* methylated amorphous SiO2 with 2.8 Si-CH3/nm² and 1.4 OH/nm² (model of SiOCH), (dimethylamino)trimethylsilane adsorbed, 1.45 nm² cell, gas at 10 Pa: transition-state theory on ωB97M-V//r²SCAN+rVV10 (remark: not checked against measurements; one patch of a glass that a learned potential made; the slab may have a lower form) log10 of the equilibrium fractional coverage by the intact molecule at 250 °C, ignoring reactions -6.9